Calculated properties

wurtzite ZnS, -1.5% (0001) biaxial strain
functional: DFT-PBE
out-of-plane strain ε_⊥ for the (0001) orientation: 0.878 %

ordered Sn0.75Ge0.25S0.5Se1.5 (space group #164), +1.6% (0001) biaxial strain
functional: PBE+D3(BJ)
out-of-plane strain ε_⊥ for the (0001) orientation: -1.936 %

RuIrCo (space group #156), -0.75% (0001) biaxial strain
functional: DFT-PBEsol
out-of-plane strain ε_⊥ for the (0001) orientation: 0.348 %

Ti4C3N (space group R-3m), -1.2% biaxial strain in the (0001) plane
functional: DFT-PBEsol
out-of-plane strain ε_⊥ for the (0001) orientation: 0.634 %

Sc2Ge2Te5 (space group #164), +2.4% (0001) biaxial strain
functional: rev-vdW-DF2
out-of-plane strain ε_⊥ for the (0001) orientation: -1.732 %

V3Pb (space group P63/mmc), +0.5% biaxial strain in the (0001) plane
functional: DFT-r2SCAN
out-of-plane strain ε_⊥ for the (0001) orientation: -0.331 %

ordered Cd0.25Mg0.75S0.75Te0.25 (space group #156), -1% (0001) biaxial strain
functional: DFT-r2SCAN
out-of-plane strain ε_⊥ for the (0001) orientation: 0.871 %

SrMgSe2 (space group R-3m), -1.5% biaxial strain in the (0001) plane
functional: DFT-PBEsol
out-of-plane strain ε_⊥ for the (0001) orientation: 1.121 %

LiMg2Mn3O8 (space group #160), -1.2% (0001) biaxial strain
functional: DFT-PBEsol
out-of-plane strain ε_⊥ for the (0001) orientation: 0.837 %

Cd3Hg3Be5ZnS12 (space group P31m), -1.5% biaxial strain in the (0001) plane
functional: DFT-r2SCAN
out-of-plane strain ε_⊥ for the (0001) orientation: 0.868 %

ordered Sn0.3Si0.7 (space group #160), +0.75% (0001) biaxial strain
functional: DFT-PBEsol
out-of-plane strain ε_⊥ for the (0001) orientation: -0.342 %

Cr2Nb2C3Si (space group #156), +0.5% (0001) biaxial strain
functional: DFT (LDA)
out-of-plane strain ε_⊥ for the (0001) orientation: -0.514 %

Ta3V8W (space group R3m), -2.4% biaxial strain in the (0001) plane
functional: DFT-PBE
out-of-plane strain ε_⊥ for the (0001) orientation: 2.588 %

Fe3Co3Si2 (space group #160), -4.5% (0001) biaxial strain
functional: DFT-PBEsol
out-of-plane strain ε_⊥ for the (0001) orientation: 3.580 %

ordered Ga0.8Al0.2P0.4As0.6 (space group #160), -0.5% (0001) biaxial strain
functional: DFT (LDA)
out-of-plane strain ε_⊥ for the (0001) orientation: 0.244 %

GeTi3O8 (space group #160), +1.2% (0001) biaxial strain
functional: DFT-PBEsol
out-of-plane strain ε_⊥ for the (0001) orientation: -1.459 %

AuCuSn2 (space group P-6m2), +1.6% biaxial strain in the (0001) plane
functional: DFT-PBE
out-of-plane strain ε_⊥ for the (0001) orientation: -1.081 %

C14 Laves phase NbFe2 (space group P63/mmc), -4.5% biaxial strain in the (0001) plane
functional: DFT-PBEsol
remark: doubtful
out-of-plane strain ε_⊥ for the (0001) orientation: 3.965 %

Ti8C5 (space group #166), +0.5% (0001) biaxial strain
functional: DFT-PBEsol
out-of-plane strain ε_⊥ for the (0001) orientation: -0.279 %

ordered CdS0.5Se0.5 (space group #156), -1.2% (0001) biaxial strain
functional: DFT-PBE
out-of-plane strain ε_⊥ for the (0001) orientation: 1.016 %

Hf3S4Se2 (space group #164), +2% (0001) biaxial strain
functional: PBE+D3(BJ)
out-of-plane strain ε_⊥ for the (0001) orientation: -0.823 %

TaGe2 (space group P6222), +0.75% biaxial strain in the (0001) plane
functional: DFT-PBEsol
out-of-plane strain ε_⊥ for the (0001) orientation: -0.249 %

Hf9W4S (space group P63/mmc), -2% biaxial strain in the (0001) plane
functional: DFT-PBEsol
out-of-plane strain ε_⊥ for the (0001) orientation: 2.013 %

TaV2MoSe6 (space group #146), +0.75% (0001) biaxial strain
functional: DFT-PBE
remark: doubtful
out-of-plane strain ε_⊥ for the (0001) orientation: -0.828 %